Calculated properties

The (0001) surface plane of barium platinum antimonide (BaPtSb) [P-6m2, #187] (terminated by a half-occupied layer of Ba, with PtSb beneath) was studied in r2SCAN+rVV10, where its surface energy σ equals 1.00 J/m2.

Within r2SCAN meta-GGA, the (210) surface plane of zirconium manganese phosphide (ZrMnP) [Pnma, #62] (P-terminated, with Zr beneath) is found to have a surface energy σ of 1.67 J/m2.

Within r2SCAN+rVV10, the (101) surface of Sn2Te3 [Pnma] (ending in half a plane of Te over Te, half a plane of Te and Sn) is found to have a surface energy σ of 0.28 J/m2.

The (010) surface plane of potassium vanadium oxide (KVO<sub>3</sub>) [Pbcm, #57] (O-terminated, with K beneath) was studied in r2SCAN meta-GGA, where its surface energy σ equals 0.33 J/m2.

The (001) surface of Mg2VO4 [I41/amd] (ending in half a plane of Mg2O4 over V and Mg2O4) was studied in r2SCAN+U, where its surface energy σ equals 1.07 J/m2.

Within r2SCAN meta-GGA, the (010) surface plane of N-wollastonite (YSiO<sub>2</sub>N) [C2/c, #15] (terminated by 4 O, with Y, a half-occupied layer of Y and 2 Si beneath) is found to have a surface energy σ of 1.48 J/m2.

Within r2SCAN meta-GGA, the (001) surface plane of strontium nickel boride (SrNi<sub>2</sub>B<sub>2</sub>) [Cmcm, #63] (terminated by a half-occupied layer of Sr, with B beneath) is found to have a surface energy σ of 0.95 J/m2.

Within r2SCAN meta-GGA, the (010) surface plane of Y-Ru-Ir-Ga compound Y<sub>2</sub>RuIrGa [Imm2, #44] (Y-terminated, with RuIrGa beneath) is found to have a surface energy σ of 1.26 J/m2.

Within r2SCAN meta-GGA, the (01-15) surface plane of LaInPO [R-3m, #166] (O-terminated, with In beneath) is found to have a surface energy σ of 0.62 J/m2.

The (11-20) surface of La6IrO12 [R-3] (ending in La over O) was studied in r2SCAN meta-GGA, where its surface energy σ equals 0.99 J/m2.

The (100) surface plane of barium phosphide (Ba<sub>5</sub>P<sub>4</sub>) [Cmce, #64] (P-terminated, with 2 Ba beneath) was studied in r2SCAN+rVV10, where its surface energy σ equals 0.78 J/m2.

The (001) surface of Mg2TeSe [I-42d] (ending in half a plane of Mg over TeSe) was studied in r2SCAN+rVV10, where its surface energy σ equals 0.74 J/m2.

The (110) surface plane of titanium tantalum carbide (TiTaC<sub>2</sub>) [P4/mmm, #123] (TiTaC<sub>2</sub>-terminated, with TiTaC<sub>2</sub> beneath) was studied in r2SCAN meta-GGA, where its surface energy σ equals 1.68 J/m2.

The (10-11) surface plane of La-Sn compound La<sub>5</sub>Sn<sub>3</sub> [P6<sub>3</sub>/mcm, #193] (La-terminated, with Sn beneath) was studied in r2SCAN meta-GGA, where its surface energy σ equals 0.87 J/m2.

The (210) surface plane of cubic perovskite LaAlO<sub>3</sub> (terminated by a half-occupied layer of LaO, with AlO<sub>2</sub> beneath) was studied in r2SCAN meta-GGA, where its surface energy σ equals 1.71 J/m2.

The (111) surface of Ni2TiSn [Fm-3m] (ending in half a plane of Sn over Ni) was studied in r2SCAN meta-GGA, where its surface energy σ equals 1.79 J/m2.

Within r2SCAN+rVV10, the (001) surface plane of CH<sub>3</sub>NH<sub>3</sub>AsO<sub>2</sub>·H<sub>2</sub>O [P2<sub>1</sub>, #4] (H-terminated, with O beneath) is found to have a surface energy σ of 0.26 J/m2.

Within r2SCAN meta-GGA, the (110) surface plane of barium nickel germanide (BaNi<sub>2</sub>Ge<sub>2</sub>) [Pnma, #62] (Ge-terminated, with Ba beneath) is found to have a surface energy σ of 0.91 J/m2.

The (10-11) surface plane of alpha-Sr<sub>3</sub>(PO<sub>4</sub>)<sub>2</sub> [R-3m, #166] (terminated by a half-occupied layer of Sr, with Sr and O beneath) was studied in r2SCAN meta-GGA, where its surface energy σ equals 0.88 J/m2.

The (110) surface plane of cesium gallium telluride (CsGaTe<sub>2</sub>) [C2/c, #15] (terminated by 2 Te, with Ga beneath) was studied in r2SCAN+rVV10, where its surface energy σ equals 0.33 J/m2.

The (0001) surface plane of vanadium sulfide (V<sub>3</sub>S<sub>4</sub>) [P6<sub>3</sub>/m, #176] (V<sub>3</sub>S<sub>4</sub>-terminated, with V<sub>3</sub>S<sub>4</sub> beneath) was studied in r2SCAN meta-GGA, where its surface energy σ equals 0.87 J/m2.

Within r2SCAN meta-GGA, the (001) surface plane of calcium zinc silicide (Ca<sub>2</sub>Zn<sub>3</sub>Si) [Fmmm, #69] (terminated by a half-occupied layer of Ca, with 2 Zn beneath) is found to have a surface energy σ of 1.10 J/m2.

Within r2SCAN meta-GGA, the (111) surface of Fe2Al9 [P21/c] (ending in Al over Al and 2 Al) is found to have a surface energy σ of 1.31 J/m2.

The (11-20) surface plane of zinc titanium nitride (ZnTiN<sub>2</sub>) [P3m1, #156] (ZnTiN<sub>2</sub>-terminated, with ZnTiN<sub>2</sub> beneath) was studied in r2SCAN meta-GGA, where its surface energy σ equals 1.52 J/m2.